First-principles data

CuHfF6 (space group P-1, No. 2), +4.5% shear strain between [100] and [010]
functional: WC
near-Fermi-level density of states (DOS, window half-width ≈ 0.2 eV): 0.791 states/eV per atom

Cd3S2Se (space group I4/mmm, No. 139)
functional: WC
remark: doubtful
near-Fermi-level density of states (DOS, window half-width ≈ 0.2 eV): 0.093 states/eV per atom

CrTa (space group Cmmm)
functional: GGA-PBEsol
near-Fermi-level density of states (DOS, window half-width ≈ 0.2 eV): 0.835 states/eV per atom
⟨vF⟩: 5.254 10⁵ m/s
VRH shear modulus G: 79.75 GPa
polycrystalline Young's modulus (Hill): 214.6 GPa
Poisson's ratio (Voigt–Reuss–Hill average): 0.346
polycrystalline P-wave velocity: 5.043 km s⁻¹

Ti3S2Se4 (space group P-3m1, No. 164)
functional: rev-vdW-DF2
near-Fermi-level density of states (DOS, window half-width ≈ 0.2 eV): 0.290 states/eV per atom

TaMoS3Te (space group P3m1, No. 156)
functional: r2SCAN+D3(BJ)-ATM
near-Fermi-level density of states (DOS, window half-width ≈ 0.2 eV): 0.418 states/eV per atom

Zr2Nb2MoC5 (space group R-3m), +1.5% biaxial strain in the (11-20) plane
functional: GGA-PBE
near-Fermi-level density of states (DOS, window half-width ≈ 0.2 eV): 0.350 states/eV per atom
strain energy: 8.820 meV/atom
avg. in-plane stress (+ = tension): 7.976 GPa

Hf2ZrTaSi4 (space group Pmm2, No. 25)
functional: LAK
near-Fermi-level density of states (DOS, window half-width ≈ 0.2 eV): 0.392 states/eV per atom

BaCaTa2O6 (space group I-42m), on the lattice of SrCaTa2O6
functional: GGA-PBE
near-Fermi-level density of states (DOS, window half-width ≈ 0.2 eV): 0.256 states/eV per atom

Pt3Cu3Al2 (space group R-3m, No. 166), on the lattice of Ag3Cu3Al2
functional: GGA-PBE
near-Fermi-level density of states (DOS, window half-width ≈ 0.2 eV): 0.378 states/eV per atom

TiTaRu2 (space group Fm-3m, No. 225)
functional: GGA-PBEsol
remark: doubtful
near-Fermi-level density of states (DOS, window half-width ≈ 0.2 eV): 0.862 states/eV per atom

Ga3N2As (space group P3m1, No. 156), -0.5% biaxial strain in the (0001) plane
functional: WC
near-Fermi-level density of states (DOS, window half-width ≈ 0.2 eV): 0.121 states/eV per atom

TiPdZn2 (space group P4/mmm, No. 123), -0.8% biaxial strain in the (100) plane
functional: GGA-PBE
near-Fermi-level density of states (DOS, window half-width ≈ 0.2 eV): 0.794 states/eV per atom
⟨vF⟩: 3.453 10⁵ m/s

ZrTi3Si2Ge2 (space group Pm)
functional: GGA-PBEsol
near-Fermi-level density of states (DOS, window half-width ≈ 0.2 eV): 0.369 states/eV per atom

B19 WIr (space group Pmma, No. 51), +3.38% shear strain between [001] and [010]
functional: LDA (VWN)
near-Fermi-level density of states (DOS, window half-width ≈ 0.2 eV): 0.625 states/eV per atom
⟨vF⟩: 5.724 10⁵ m/s

HfB (space group Fm-3m), on the lattice of HfC
functional: TPSS
near-Fermi-level density of states (DOS, window half-width ≈ 0.2 eV): 0.484 states/eV per atom
⟨vF⟩: 7.386 10⁵ m/s

Au3Cu3In2 (space group Amm2, No. 38)
functional: GGA-PBE
near-Fermi-level density of states (DOS, window half-width ≈ 0.2 eV): 0.329 states/eV per atom

PdAu4 (space group C2/m, No. 12), +1.5% biaxial strain in the (010) plane
functional: GGA-PBEsol
remark: doubtful: the k-mesh, or the interpolation on it, may be too coarse
near-Fermi-level density of states (DOS, window half-width ≈ 0.2 eV): 0.348 states/eV per atom

RuNiCuAl (space group P4mm), +2% uniaxial strain along [001], other dimensions held
functional: RPBE
near-Fermi-level density of states (DOS, window half-width ≈ 0.2 eV): 1.088 states/eV per atom
⟨vF⟩: 2.461 10⁵ m/s
strain energy: 3.338 meV/atom
uniaxial stress (+ tensile, − compressive): 3.897 GPa

B2 CoAl (space group Pm-3m)
functional: r²SCAN
near-Fermi-level density of states (DOS, window half-width ≈ 0.2 eV): 0.348 states/eV per atom
⟨vF⟩: 2.933 10⁵ m/s

Ga5PSb4 (space group R3m)
functional: SCAN
remark: doubtful
near-Fermi-level density of states (DOS, window half-width ≈ 0.2 eV): 0.034 states/eV per atom

In2GaTe2Se (space group Immm, No. 71)
functional: r2SCAN+rVV10
near-Fermi-level density of states (DOS, window half-width ≈ 0.2 eV): 0.343 states/eV per atom

CoNiAl3 (space group R3m), -2% biaxial strain in the (0001) plane
functional: GGA-PBEsol
near-Fermi-level density of states (DOS, window half-width ≈ 0.2 eV): 0.895 states/eV per atom
spin polarization near EF: -46.22 %
maximum local spin moment: 1.138 μ_B
strain energy: 5.430 meV/atom
avg. in-plane stress (+ = tension): -3.460 GPa

NbWS4 (space group Cm, No. 8), -1.2% biaxial strain in the (100) plane
functional: GFN1-xTB (tight binding)
near-Fermi-level density of states (DOS, window half-width ≈ 0.2 eV): 0.671 states/eV per atom
strain energy: 2.659 meV/atom
avg. in-plane stress (+ = tension): -2.407 GPa

Ta2Nb4C3 (space group C2/m, No. 12), C2/m order with 50% unlike pairs
functional: GGA-PBEsol
near-Fermi-level density of states (DOS, window half-width ≈ 0.2 eV): 0.332 states/eV per atom

AgCu3Ni2Sn2 (space group Amm2), -1.5% biaxial strain in the (010) plane
functional: optB86b-vdW
near-Fermi-level density of states (DOS, window half-width ≈ 0.2 eV): 0.454 states/eV per atom

YB6 (space group Pm-3m, No. 221)
functional: PW91
near-Fermi-level density of states (DOS, window half-width ≈ 0.2 eV): 0.121 states/eV per atom

W7Re (space group C2/m)
functional: r²SCAN
near-Fermi-level density of states (DOS, window half-width ≈ 0.2 eV): 0.538 states/eV per atom

Hg2AsF (space group R3m), at 3 GPa
functional: GGA-PBE
near-Fermi-level density of states (DOS, window half-width ≈ 0.2 eV): 0.207 states/eV per atom

PbTiO2Te (space group I4mm, No. 107)
functional: GGA-PBEsol
near-Fermi-level density of states (DOS, window half-width ≈ 0.2 eV): 0.277 states/eV per atom

CoPt2Ni (space group I-4m2, No. 119)
functional: GGA-PBEsol
near-Fermi-level density of states (DOS, window half-width ≈ 0.2 eV): 1.210 states/eV per atom
⟨vF⟩: 2.829 10⁵ m/s
spin polarization near EF: -52.67 %
maximum local spin moment: 1.827 μ_B
intraband plasma frequency ωp (isotropic average): 5.370 eV
intraband plasma frequency ωp (E ∥ ab): 5.578 eV

MnPdCo2 (space group P4mm, No. 99)
functional: GGA-PBE
near-Fermi-level density of states (DOS, window half-width ≈ 0.2 eV): 1.220 states/eV per atom
spin polarization near EF: -28.50 %
maximum local spin moment: 3.414 μ_B

Co8SiN (space group P-42m, No. 111)
functional: GGA-PBEsol
near-Fermi-level density of states (DOS, window half-width ≈ 0.2 eV): 1.036 states/eV per atom
spin polarization near EF: -21.51 %
maximum local spin moment: 1.229 μ_B